First-principles data

| crystal | system | theory | remark | result |
|---|---|---|---|---|
| metathesis reaction MoF6 + Al(CH3)3 → Mo(CH3)F5 + Al(CH3)2F in the gas phase | - | transition-state theory with Eckart tunneling on r2SCAN-D4//ωB97X-D3(BJ) | not checked against measurements | log10 of the rate constant in cm³ molecule⁻¹ s⁻¹ (100 °C, high-pressure limit) -13.3; log10 of the rate constant in cm³ molecule⁻¹ s⁻¹ (200 °C, high-pressure limit) -13.5; log10 of the rate constant in cm³ molecule⁻¹ s⁻¹ (300 °C, high-pressure limit) -13.6; log10 of the rate constant in cm³ molecule⁻¹ s⁻¹ (400 °C, high-pressure limit) -13.7 |
| gas-phase reaction Hf(CH3CH(CH3)O)4 + SiH3OH → Hf(CH3CH(CH3)O)3(OSiH3) + CH3CH(CH3)OH | second reactant: a molecular model of a lone silanol, in its smallest model; surface modeled: silica | transition-state theory with Eckart tunneling on PBE0-D3(BJ)//ωB97X-D3(BJ) | not checked against measurements; overstated, as the saddle lies below the reactants | log10 of the rate constant in cm³ molecule⁻¹ s⁻¹ (100 °C, high-pressure limit) -11.8; log10 of the rate constant in cm³ molecule⁻¹ s⁻¹ (200 °C, high-pressure limit) -12.9; log10 of the rate constant in cm³ molecule⁻¹ s⁻¹ (300 °C, high-pressure limit) -13.6; log10 of the rate constant in cm³ molecule⁻¹ s⁻¹ (400 °C, high-pressure limit) -14.1 |
| gas-phase conversion of Ta(CH3)3Cl2 to Ta(SiH3)(CH3)2Cl2 via silylation by SiH4 with release of CH4 | - | transition-state theory with Eckart tunneling on CCSD(T)//ωB97X-D3(BJ) | not checked against measurements; its basis overbinds saddles with such heavy atoms, so the barrier is probably too low | log10 of the rate constant in cm³ molecule⁻¹ s⁻¹ (100 °C, high-pressure limit) -30.5; log10 of the rate constant in cm³ molecule⁻¹ s⁻¹ (200 °C, high-pressure limit) -27.0; log10 of the rate constant in cm³ molecule⁻¹ s⁻¹ (300 °C, high-pressure limit) -24.6; log10 of the rate constant in cm³ molecule⁻¹ s⁻¹ (400 °C, high-pressure limit) -22.8 |
| abstraction reaction GeCl2 + H → GeCl + HCl in the gas phase | - | transition-state theory with Eckart tunneling on PBE0-D3(BJ)//ωB97X-D3(BJ) | overstated, as the saddle lies below the reactants; the pair may be trapped as a complex | log10 of the rate constant in cm³ molecule⁻¹ s⁻¹ (100 °C, high-pressure limit) -8.7; log10 of the rate constant in cm³ molecule⁻¹ s⁻¹ (200 °C, high-pressure limit) -8.8; log10 of the rate constant in cm³ molecule⁻¹ s⁻¹ (300 °C, high-pressure limit) -9.0; log10 of the rate constant in cm³ molecule⁻¹ s⁻¹ (400 °C, high-pressure limit) -9.1 |
| metathesis reaction RuCl2(CO)3 + AlH3 → RuHCl(CO)3 + AlH2Cl in the gas phase | - | transition-state theory with Eckart tunneling on ωB97M-V//ωB97X-D3(BJ) | not checked against measurements; in ωB97M-V at 300 °C it's limited by collisions, so only an upper bound; overstated, as the saddle lies below the reactants; the pair may be trapped as a complex | log10 of the rate constant in cm³ molecule⁻¹ s⁻¹ (100 °C, high-pressure limit) -9.4; log10 of the rate constant in cm³ molecule⁻¹ s⁻¹ (200 °C, high-pressure limit) -9.3; log10 of the rate constant in cm³ molecule⁻¹ s⁻¹ (300 °C, high-pressure limit) -9.3; log10 of the rate constant in cm³ molecule⁻¹ s⁻¹ (400 °C, high-pressure limit) -9.2 |
| bimolecular gas-phase addition step HCHO + MoO2Cl2 → Mo(HCOO)(OH)Cl2 | - | transition-state theory with Eckart tunneling on CCSD(T)//ωB97X-D3(BJ) | not checked against measurements; needs a change of spin, so may be far slower; may be far slower at low pressure; its basis overbinds saddles with such heavy atoms, so the barrier is probably too low | log10 of the rate constant in cm³ molecule⁻¹ s⁻¹ (100 °C, singlet path, high-pressure limit) -42.3; log10 of the rate constant in cm³ molecule⁻¹ s⁻¹ (200 °C, singlet path, high-pressure limit) -37.0; log10 of the rate constant in cm³ molecule⁻¹ s⁻¹ (300 °C, singlet path, high-pressure limit) -33.4; log10 of the rate constant in cm³ molecule⁻¹ s⁻¹ (400 °C, singlet path, high-pressure limit) -30.7 |
| the gas-phase protolysis MoO2Cl2 + HI → MoO2ClI + HCl | - | transition-state theory with Eckart tunneling on PW6B95-D3(BJ)//ωB97X-D3(BJ) | the same calculation in ωB97M-V missed its lab check on rates | log10 of the rate constant in cm³ molecule⁻¹ s⁻¹ (100 °C, high-pressure limit) -21.4; log10 of the rate constant in cm³ molecule⁻¹ s⁻¹ (200 °C, high-pressure limit) -19.7; log10 of the rate constant in cm³ molecule⁻¹ s⁻¹ (300 °C, high-pressure limit) -18.5; log10 of the rate constant in cm³ molecule⁻¹ s⁻¹ (400 °C, high-pressure limit) -17.7 |
| the gas-phase oxygen transfer WOF4 + CO → WF4 + CO2 | - | transition-state theory with Eckart tunneling on r2SCAN-D4//ωB97X-D3(BJ) | the same calculation in ωB97M-V missed its lab check on rates; part of the path wasn't followed, so the barrier may be higher; a far lower saddle may exist | log10 of the rate constant in cm³ molecule⁻¹ s⁻¹ (100 °C, high-pressure limit) -32.4; log10 of the rate constant in cm³ molecule⁻¹ s⁻¹ (200 °C, high-pressure limit) -28.4; log10 of the rate constant in cm³ molecule⁻¹ s⁻¹ (300 °C, high-pressure limit) -25.8; log10 of the rate constant in cm³ molecule⁻¹ s⁻¹ (400 °C, high-pressure limit) -23.9 |
| metathesis reaction MoO2Cl2 + SiH(CH3)3 → MoH(O)2Cl + SiCl(CH3)3 in the gas phase | - | transition-state theory with Eckart tunneling on ωB97M-V//ωB97X-D3(BJ) | not checked against measurements | log10 of the rate constant in cm³ molecule⁻¹ s⁻¹ (100 °C, high-pressure limit) -25.9; log10 of the rate constant in cm³ molecule⁻¹ s⁻¹ (200 °C, high-pressure limit) -23.6; log10 of the rate constant in cm³ molecule⁻¹ s⁻¹ (300 °C, high-pressure limit) -22.0; log10 of the rate constant in cm³ molecule⁻¹ s⁻¹ (400 °C, high-pressure limit) -20.9 |
| metathesis reaction SiH2I2 + Al(CH3)3 → SiHI2CH3 + AlH(CH3)2 in the gas phase | - | transition-state theory with Eckart tunneling on ωB97M-V//ωB97X-D3(BJ) | not checked against measurements | log10 of the rate constant in cm³ molecule⁻¹ s⁻¹ (100 °C, high-pressure limit) -25.2; log10 of the rate constant in cm³ molecule⁻¹ s⁻¹ (200 °C, high-pressure limit) -23.2; log10 of the rate constant in cm³ molecule⁻¹ s⁻¹ (300 °C, high-pressure limit) -21.8; log10 of the rate constant in cm³ molecule⁻¹ s⁻¹ (400 °C, high-pressure limit) -20.8 |
| gas-phase reaction Hf(N(CH3)2)3Cp + SiH(NH2)3 → HfH(N(CH3)2)2Cp + Si(NH2)3(N(CH3)2) | second reactant: a molecular model of a hydride on nitride; surface modeled: silicon nitride | transition-state theory with Eckart tunneling on PBE0-D3(BJ)//ωB97X-D3(BJ) | not checked against measurements | log10 of the rate constant in cm³ molecule⁻¹ s⁻¹ (100 °C, high-pressure limit) -22.6; log10 of the rate constant in cm³ molecule⁻¹ s⁻¹ (200 °C, high-pressure limit) -21.6; log10 of the rate constant in cm³ molecule⁻¹ s⁻¹ (300 °C, high-pressure limit) -20.9; log10 of the rate constant in cm³ molecule⁻¹ s⁻¹ (400 °C, high-pressure limit) -20.4 |
| gas-phase silylation Nb((CH3)3CN)(N(CH3)2)3 + SiH4 → Nb((CH3)3CN)(N(CH3)2)2(SiH3) + HN(CH3)2 | - | transition-state theory with Eckart tunneling on PBE0-D3(BJ)//ωB97X-D3(BJ) | not checked against measurements | log10 of the rate constant in cm³ molecule⁻¹ s⁻¹ (100 °C, high-pressure limit) -26.0; log10 of the rate constant in cm³ molecule⁻¹ s⁻¹ (200 °C, high-pressure limit) -23.0; log10 of the rate constant in cm³ molecule⁻¹ s⁻¹ (300 °C, high-pressure limit) -21.1; log10 of the rate constant in cm³ molecule⁻¹ s⁻¹ (400 °C, high-pressure limit) -19.7 |
| oxidative addition CoCl2(g) + SiH4(g) → CoH(SiH3)Cl2(g) | - | transition-state theory with Eckart tunneling on r2SCAN-D4//ωB97X-D3(BJ) | the same calculation in ωB97M-V missed its lab check on rates; a lower saddle may exist; part of the path wasn't followed, so the barrier may be higher; needs a change of spin, so may be far slower; may be far slower at low pressure; a path in another spin may be far faster | log10 of the rate constant in cm³ molecule⁻¹ s⁻¹ (100 °C, sextet path, high-pressure limit) -53.5; log10 of the rate constant in cm³ molecule⁻¹ s⁻¹ (200 °C, sextet path, high-pressure limit) -44.6; log10 of the rate constant in cm³ molecule⁻¹ s⁻¹ (300 °C, sextet path, high-pressure limit) -38.7; log10 of the rate constant in cm³ molecule⁻¹ s⁻¹ (400 °C, sextet path, high-pressure limit) -34.5 |
| gas-phase reaction HfCp2Cl2 + cyclo[NHSiH2NHSiH2] → Hf(NHSiH2NHSiH2Cl)Cp2Cl | second reactant: a molecular model of a silazane ring of two Si; surface modeled: silicon nitride | transition-state theory with Eckart tunneling on r2SCAN-D4//ωB97X-D3(BJ) | not checked against measurements; a structure keeps a stray imaginary mode | log10 of the rate constant in cm³ molecule⁻¹ s⁻¹ (100 °C, high-pressure limit) -19.7; log10 of the rate constant in cm³ molecule⁻¹ s⁻¹ (200 °C, high-pressure limit) -19.0; log10 of the rate constant in cm³ molecule⁻¹ s⁻¹ (300 °C, high-pressure limit) -18.6; log10 of the rate constant in cm³ molecule⁻¹ s⁻¹ (400 °C, high-pressure limit) -18.2 |
| reaction of BCl3 with HI to form BCl2I and HCl in the gas phase | - | transition-state theory with Eckart tunneling on PBE0-D3(BJ)//ωB97X-D3(BJ) | the same calculation in ωB97M-V missed its lab check on rates | log10 of the rate constant in cm³ molecule⁻¹ s⁻¹ (100 °C, high-pressure limit) -24.8; log10 of the rate constant in cm³ molecule⁻¹ s⁻¹ (200 °C, high-pressure limit) -22.2; log10 of the rate constant in cm³ molecule⁻¹ s⁻¹ (300 °C, high-pressure limit) -20.5; log10 of the rate constant in cm³ molecule⁻¹ s⁻¹ (400 °C, high-pressure limit) -19.2 |
| gas-phase reaction MoOF4 + SiH(OSiH3)3 → Mo(Si(OSiH3)3)(OH)F4 | second reactant: a molecular model of a hydride; surface modeled: silica | transition-state theory with Eckart tunneling on r2SCAN-D4//ωB97X-D3(BJ) | not checked against measurements | log10 of the rate constant in cm³ molecule⁻¹ s⁻¹ (100 °C, high-pressure limit) -43.1; log10 of the rate constant in cm³ molecule⁻¹ s⁻¹ (200 °C, high-pressure limit) -37.3; log10 of the rate constant in cm³ molecule⁻¹ s⁻¹ (300 °C, high-pressure limit) -33.4; log10 of the rate constant in cm³ molecule⁻¹ s⁻¹ (400 °C, high-pressure limit) -30.6 |
| reaction of TaF5 with CH3OH to form Ta(CH3O)F4 and HF in the gas phase | - | transition-state theory with Eckart tunneling on r2SCAN-D4//ωB97X-D3(BJ) | the same calculation in ωB97M-V missed its lab check on rates; overstated, as the saddle lies below the reactants | log10 of the rate constant in cm³ molecule⁻¹ s⁻¹ (100 °C, high-pressure limit) -12.2; log10 of the rate constant in cm³ molecule⁻¹ s⁻¹ (200 °C, high-pressure limit) -12.5; log10 of the rate constant in cm³ molecule⁻¹ s⁻¹ (300 °C, high-pressure limit) -12.7; log10 of the rate constant in cm³ molecule⁻¹ s⁻¹ (400 °C, high-pressure limit) -12.8 |
| the gas-phase oxidative addition PtCl2(CO) + CH3OH → PtH(CH3O)Cl2(CO) | - | transition-state theory with Eckart tunneling on PBE0-D3(BJ)//ωB97X-D3(BJ) | the same calculation in ωB97M-V missed its lab check on rates; may be far slower at low pressure; the pair may be trapped as a complex | log10 of the rate constant in cm³ molecule⁻¹ s⁻¹ (100 °C, high-pressure limit) -24.4; log10 of the rate constant in cm³ molecule⁻¹ s⁻¹ (200 °C, high-pressure limit) -22.3; log10 of the rate constant in cm³ molecule⁻¹ s⁻¹ (300 °C, high-pressure limit) -20.9; log10 of the rate constant in cm³ molecule⁻¹ s⁻¹ (400 °C, high-pressure limit) -19.8 |
| gas-phase reaction WCl5 + Si(NH2)4 → W(NHSi(NH2)3)Cl4 + HCl | second reactant: a molecular model of an amino group; surface modeled: silicon nitride | transition-state theory with Eckart tunneling on PW6B95-D3(BJ)//ωB97X-D3(BJ) (ωB97X-V for some structures) | not checked against measurements; another of the model's groups binds in the highest saddle, which may lie too low; a far lower saddle may exist; overstated, as the saddle lies below the reactants; strong spin-orbit coupling is left out | log10 of the rate constant in cm³ molecule⁻¹ s⁻¹ (100 °C, high-pressure limit) -13.6; log10 of the rate constant in cm³ molecule⁻¹ s⁻¹ (200 °C, high-pressure limit) -14.1; log10 of the rate constant in cm³ molecule⁻¹ s⁻¹ (300 °C, high-pressure limit) -14.4; log10 of the rate constant in cm³ molecule⁻¹ s⁻¹ (400 °C, high-pressure limit) -14.6 |
| gas-phase reaction Mo(MeCp)(CO)2(NO) + Si(NH2)4 → Mo(NH2)(CO)2(NO) + Si(NH2)3(cyclo[C(CH3)CHCHCHCH]) | second reactant: a molecular model of an amino group; surface modeled: silicon nitride | transition-state theory with Eckart tunneling on r2SCAN-D4//ωB97X-D3(BJ) | not checked against measurements; in ωB97M-V at 300 °C it's limited by the products' separation, so only an upper bound; another of the model's groups binds in the highest saddle, which may lie too low | log10 of the rate constant in cm³ molecule⁻¹ s⁻¹ (100 °C, high-pressure limit) -43.3; log10 of the rate constant in cm³ molecule⁻¹ s⁻¹ (200 °C, high-pressure limit) -35.6; log10 of the rate constant in cm³ molecule⁻¹ s⁻¹ (300 °C, high-pressure limit) -31.3; log10 of the rate constant in cm³ molecule⁻¹ s⁻¹ (400 °C, high-pressure limit) -29.1 |
| the gas-phase protolysis NbF5 + (CH3)3CNH2 → Nb((CH3)3CNH)F4 + HF | - | transition-state theory with Eckart tunneling on PW6B95-D3(BJ)//ωB97X-D3(BJ) | the same calculation in ωB97M-V missed its lab check on rates; the pair may be trapped as a complex | log10 of the rate constant in cm³ molecule⁻¹ s⁻¹ (100 °C, high-pressure limit) -19.4; log10 of the rate constant in cm³ molecule⁻¹ s⁻¹ (200 °C, high-pressure limit) -18.3; log10 of the rate constant in cm³ molecule⁻¹ s⁻¹ (300 °C, high-pressure limit) -17.6; log10 of the rate constant in cm³ molecule⁻¹ s⁻¹ (400 °C, high-pressure limit) -17.0 |
| gas-phase reaction Ru(dmbd)(CO)2 + C6H5OH → RuH(OC6H5)(dmbd)(CO)2 | second reactant: a molecular model of a phenolic hydroxyl; surface modeled: an oxidised carbon mask, or a resist; dmbd: 2,3-dimethylbutadiene | transition-state theory with Eckart tunneling on PBE0-D3(BJ)//ωB97X-D3(BJ) | not checked against measurements; part of the path wasn't followed, so the barrier may be higher | log10 of the rate constant in cm³ molecule⁻¹ s⁻¹ (100 °C, high-pressure limit) -26.8; log10 of the rate constant in cm³ molecule⁻¹ s⁻¹ (200 °C, high-pressure limit) -24.6; log10 of the rate constant in cm³ molecule⁻¹ s⁻¹ (300 °C, high-pressure limit) -23.2; log10 of the rate constant in cm³ molecule⁻¹ s⁻¹ (400 °C, high-pressure limit) -22.1 |
| gas-phase oxidative addition Ru(CH3)Cp(CO) + NH3 → RuH(CH3)(NH2)Cp(CO) | - | transition-state theory with Eckart tunneling on r2SCAN-D4//ωB97X-D3(BJ) | the same calculation in ωB97M-V missed its lab check on rates; may be far slower at low pressure | log10 of the rate constant in cm³ molecule⁻¹ s⁻¹ (100 °C, high-pressure limit) -17.2; log10 of the rate constant in cm³ molecule⁻¹ s⁻¹ (200 °C, high-pressure limit) -16.5; log10 of the rate constant in cm³ molecule⁻¹ s⁻¹ (300 °C, high-pressure limit) -16.1; log10 of the rate constant in cm³ molecule⁻¹ s⁻¹ (400 °C, high-pressure limit) -15.7 |
| gas-phase reaction MoOF4 + cyclo[CH2SiH2CH2SiH2] → MoO(CH2SiH2CH2SiH2F)F3 | second reactant: a molecular model of a carbosilane ring of two Si; surface modeled: a low-k organosilicate | transition-state theory with Eckart tunneling on CCSD(T)//ωB97X-D3(BJ) (ωB97X-V for some structures) | not checked against measurements; its basis overbinds saddles with such heavy atoms, so the barrier is probably too low | log10 of the rate constant in cm³ molecule⁻¹ s⁻¹ (100 °C, high-pressure limit) -25.9; log10 of the rate constant in cm³ molecule⁻¹ s⁻¹ (200 °C, high-pressure limit) -23.5; log10 of the rate constant in cm³ molecule⁻¹ s⁻¹ (300 °C, high-pressure limit) -21.9; log10 of the rate constant in cm³ molecule⁻¹ s⁻¹ (400 °C, high-pressure limit) -20.7 |
| TiI4 + SiF2 → Ti(SiF2I)I3 (insertion, gas phase) | - | transition-state theory with Eckart tunneling on ωB97M-V//ωB97X-D3(BJ) | this method missed its lab check on rates; overstated, as the saddle lies below the reactants; may be far slower at low pressure | log10 of the rate constant in cm³ molecule⁻¹ s⁻¹ (100 °C, high-pressure limit) -13.4; log10 of the rate constant in cm³ molecule⁻¹ s⁻¹ (200 °C, high-pressure limit) -13.5; log10 of the rate constant in cm³ molecule⁻¹ s⁻¹ (300 °C, high-pressure limit) -13.6; log10 of the rate constant in cm³ molecule⁻¹ s⁻¹ (400 °C, high-pressure limit) -13.6 |
| gas-phase conversion of BCl3 to BCl2SiH3 via silylation by Si2H6 with release of SiH3Cl | - | transition-state theory with Eckart tunneling on r2SCAN-D4//ωB97X-D3(BJ) | not checked against measurements | log10 of the rate constant in cm³ molecule⁻¹ s⁻¹ (100 °C, high-pressure limit) -36.4; log10 of the rate constant in cm³ molecule⁻¹ s⁻¹ (200 °C, high-pressure limit) -31.7; log10 of the rate constant in cm³ molecule⁻¹ s⁻¹ (300 °C, high-pressure limit) -28.7; log10 of the rate constant in cm³ molecule⁻¹ s⁻¹ (400 °C, high-pressure limit) -26.5 |
| gas-phase ligand exchange RhCp(CO)2 + Al(CH3)3 → Rh(CH3)(CO)2 + Al(CH3)2Cp | - | transition-state theory with Eckart tunneling on r2SCAN-D4//ωB97X-D3(BJ) | not checked against measurements; in ωB97M-V at 300 °C it's limited by the products' separation, so only an upper bound; part of the path wasn't followed, so the barrier may be higher | log10 of the rate constant in cm³ molecule⁻¹ s⁻¹ (100 °C, high-pressure limit) -29.5; log10 of the rate constant in cm³ molecule⁻¹ s⁻¹ (200 °C, high-pressure limit) -25.0; log10 of the rate constant in cm³ molecule⁻¹ s⁻¹ (300 °C, high-pressure limit) -22.1; log10 of the rate constant in cm³ molecule⁻¹ s⁻¹ (400 °C, high-pressure limit) -20.2 |
| oxidative addition Co(CO)3(g) + H2(g) → CoH2(CO)3(g) | - | transition-state theory with Eckart tunneling on PW6B95-D3(BJ)//ωB97X-D3(BJ) | the same calculation in ωB97M-V missed its lab check on rates; a lower saddle may exist; may be far slower at low pressure | log10 of the rate constant in cm³ molecule⁻¹ s⁻¹ (100 °C, high-pressure limit) -18.4; log10 of the rate constant in cm³ molecule⁻¹ s⁻¹ (200 °C, high-pressure limit) -17.0; log10 of the rate constant in cm³ molecule⁻¹ s⁻¹ (300 °C, high-pressure limit) -16.0; log10 of the rate constant in cm³ molecule⁻¹ s⁻¹ (400 °C, high-pressure limit) -15.3 |
| gas-phase protolysis Ir(C2H4)2Cp + N2H4 → Ir(NH2NH)(C2H4)2 + CpH | - | transition-state theory with Eckart tunneling on r2SCAN-D4//ωB97X-D3(BJ) | the same calculation in ωB97M-V missed its lab check on rates | log10 of the rate constant in cm³ molecule⁻¹ s⁻¹ (100 °C, high-pressure limit) -30.1; log10 of the rate constant in cm³ molecule⁻¹ s⁻¹ (200 °C, high-pressure limit) -26.9; log10 of the rate constant in cm³ molecule⁻¹ s⁻¹ (300 °C, high-pressure limit) -24.8; log10 of the rate constant in cm³ molecule⁻¹ s⁻¹ (400 °C, high-pressure limit) -23.3 |
| metathesis reaction TiBr4 + SiCl4 → TiBr3Cl + SiBrCl3 in the gas phase | - | transition-state theory with Eckart tunneling on PW6B95-D3(BJ)//ωB97X-D3(BJ) | not checked against measurements | log10 of the rate constant in cm³ molecule⁻¹ s⁻¹ (100 °C, high-pressure limit) -31.0; log10 of the rate constant in cm³ molecule⁻¹ s⁻¹ (200 °C, high-pressure limit) -27.5; log10 of the rate constant in cm³ molecule⁻¹ s⁻¹ (300 °C, high-pressure limit) -25.2; log10 of the rate constant in cm³ molecule⁻¹ s⁻¹ (400 °C, high-pressure limit) -23.6 |
| reaction of SiH2I2 with HCl to form SiH2ClI and HI in the gas phase | - | transition-state theory with Eckart tunneling on PBE0-D3(BJ)//ωB97X-D3(BJ) | the same calculation in ωB97M-V missed its lab check on rates | log10 of the rate constant in cm³ molecule⁻¹ s⁻¹ (100 °C, high-pressure limit) -31.1; log10 of the rate constant in cm³ molecule⁻¹ s⁻¹ (200 °C, high-pressure limit) -27.2; log10 of the rate constant in cm³ molecule⁻¹ s⁻¹ (300 °C, high-pressure limit) -24.6; log10 of the rate constant in cm³ molecule⁻¹ s⁻¹ (400 °C, high-pressure limit) -22.8 |
| the gas-phase abstraction Ru(cymene)(tmm) + CH3 → Ru(cyclo[C(C(CH3)2)CHCHC(CH3)CHCH])(tmm) + CH4 | cymene: p-cymene, tmm: trimethylenemethane | transition-state theory with Eckart tunneling on r2SCAN-D4//ωB97X-D3(BJ) | not checked against measurements | log10 of the rate constant in cm³ molecule⁻¹ s⁻¹ (100 °C, high-pressure limit) -15.5; log10 of the rate constant in cm³ molecule⁻¹ s⁻¹ (200 °C, high-pressure limit) -15.1; log10 of the rate constant in cm³ molecule⁻¹ s⁻¹ (300 °C, high-pressure limit) -14.8; log10 of the rate constant in cm³ molecule⁻¹ s⁻¹ (400 °C, high-pressure limit) -14.5 |